Calculated properties

[DFT (r2SCAN)] tetragonal ordered Mg2.5Zn0.5Ga2 (P4/mmm, no. 123): Vzz(Zn) = 1.09 ×10²¹ V/m², electric field gradient asymmetry η at the zinc nucleus = 0.00, modulus of the zinc nuclear quadrupole coupling e²Qq/h = 3.22 MHz, maximum zinc nuclear quadrupole resonance (NQR) frequency = 0.966 MHz
[r2SCAN+U shifted to the HSE06 gap] trigonal Li3MoCl6 (P-31c, no. 163): direct-transition absorption onset at α = 1 × 10⁴ cm⁻¹ = 4.18 eV, calculated absorption threshold measured from the band-gap energy = 0.51 eV, direct-transition absorption onset at α = 10 × 10⁴ cm⁻¹ = 5.26 eV, α at 589 nm (direct transitions only) = 0.00 per μm, maximum theoretical PV efficiency for a 0.5-micrometer-thick absorber (direct absorption only) = 0.0 %
[DFT (r2SCAN)] trigonal MgZn2Sb2 (P-3m1, no. 164): interband ε2 at 0.5 eV = 2.2, interband ε2 at 0.75 eV = 1.7, interband ε2 at 1 eV = 2.2, interband ε2 at 1.25 eV = 3.3, interband ε2 at 1.5 eV = 5.3, interband ε2 at 2 eV = 14
[DFT (r2SCAN)] tetragonal MnRhPdGe (I-4m2, no. 119): Mn-3d N(EF) per eV per Mn atom = 0.20, Rh-4d N(EF) per eV per Rh atom = 0.52, Pd-4d N(EF) per eV per Pd atom = 0.20, Ge-4s N(EF) per eV per Ge atom = 0.047, Ge-4p N(EF) per eV per Ge atom = 0.34
[DFT (r2SCAN)] rhombohedral Ga3Sn2 (R-3m, no. 166): absorption cross section per unit volume of a small sphere in water from 400 to 700 nm = 3.2 μm²/μm³, absorption cross section per unit volume of a small sphere in water from 700 to 1350 nm = 1.1 μm²/μm³
[DFT (r2SCAN)] monoclinic LaY2C6 (C2/m, no. 12): L* = 91, CIE a* = -5, CIELAB yellow-blue coordinate b* = 36, chroma (C*ab) = 36
[DFT (r2SCAN)] Mg3PdAl3Si2 (P-62m): average Bader charge of Mg = 1.62 e, average Bader charge of Pd = -3.58 e, average Bader charge of Al = 1.45 e, average Bader charge of Si = -2.80 e
[DFT (r2SCAN)] hexagonal La2CuGe3 (P-6m2, no. 187): number of electrons in occupied 4s states per Ge atom = 1.3, occupied Ge 4s band centre relative to EF = -8.48 eV, number of electrons in occupied 4p states per Ge atom = 2.9, occupied Ge 4p band centre relative to EF = -2.69 eV
[DFT (r2SCAN)] MgNb2Ir3 (P4/mmm): interband ε2 at 0.5 eV = 65, interband ε2 at 0.75 eV = 45, interband ε2 at 1 eV = 21, interband ε2 at 1.25 eV = 14, interband ε2 at 1.5 eV = 18, interband ε2 at 2 eV = 26
[DFT (r2SCAN)] AgCdGaF6 (P-31c): distance to the convex hull = 39 meV atom⁻¹, cohesive energy (E_coh) = 3.70 eV per atom, mass per unit volume = 5.18 g/cm3
[r2SCAN+rVV10] CaInTe2 (P4/mmm): real part ε1 of the complex permittivity for 633 nm light = 9.7, imaginary relative permittivity (2nk) at 633 nm = 8.5
[DFT (r2SCAN)] hexagonal PrPdAl (P-62m, no. 189): average Bader charge of Pr = 1.41 e, average Bader charge of Pd = -1.96 e, average Bader charge of Al = 0.54 e
[DFT (r2SCAN)] triclinic Fr4PdSi2O7 (P-1, no. 2): Vzz(Si) = -3.87 ×10²¹ V/m², electric field gradient asymmetry η at the silicon nucleus = 0.34
[DFT (r2SCAN)] tetragonal CaYB12 (P4/mmm, no. 123): compression modulus = 168 GPa
[DFT (r2SCAN)] Y2RuAl3 (P63/mmc): unscreened plasma energy of the conduction electrons = 2.47 eV, smallest eigenvalue of the unscreened plasma frequency tensor = 2.21 eV, lowest plasmon energy = 15.46 eV, solar energy absorption of an opaque layer = 44 %, luminous transmittance of a 10 nm thick film = 21 %, width of the energy range where the principal components of Re ε differ in sign = 0.00 eV
[DFT (r2SCAN)] rhombohedral Mo2Fe3Ge (R-3m, no. 166): average Bader charge of Mo = 0.37 e, average Bader charge of Fe = -0.06 e, average Bader charge of Ge = -0.56 e